DFT results

Ru2ScFeO8 in P2/c / r2SCAN+U / density 5.55 g/cm³ / energy above competing phases -4 meV/atom
NaHS in P21/m / HSE06 / computed least direct gap 4.41 eV
trigonal Ge2Sb2Te5 / r2SCAN+rVV10 / formation energy -0.1 eV/atom; vs lab value: formation enthalpy -96.16 kJ/mol, or -0.1107 eV/atom (layered tetradymite-like, 298 K, silver-saturated, extrapolated from 455-505 K, EMF of galvanic cells)
NiMnGe in R3m / r2SCAN / density 7.43 g/cm³ / energy above competing phases 58 meV/atom / cohesive energy 4.20 eV/atom / states at Fermi level 0.43 per eV per atom
Mn2VO7P in Cm / r2SCAN+U / net magnetic moment 0.9 μB/atom
La2PtAs in I41/amd / r2SCAN / net magnetic moment 0.0 μB/atom
Cs2NaTlF6 in Fm-3m / r2SCAN+rVV10 / density 5.70 g/cm³ / cohesive energy 3.78 eV/atom
Ti2CoCu in P3m1 / r2SCAN / formation energy -0.2 eV/atom
RhBe in Pm-3m / r2SCAN, harmonic / lowest optical phonon at Γ (negative if imaginary) by r2SCAN 428 cm⁻¹ / highest phonon at Γ without the LO shift by r2SCAN 428 cm⁻¹ / lowest phonon among the waves that double the cell (negative if imaginary) by r2SCAN 121 cm⁻¹ / most imaginary phonon (negative, or 0 if there is none) by r2SCAN 0 cm⁻¹ / top of the phonon spectrum by r2SCAN 463 cm⁻¹ / mean phonon frequency by r2SCAN 294 cm⁻¹
Co2Fe3Mn in P-3m1 / r2SCAN / formation energy -0.1 eV/atom
Rb2Al2Se3S in Cm / HSE06 / computed least direct gap 3.94 eV
LiN3 in C2/m / DD-r2SCANH / computed band gap 6.9 eV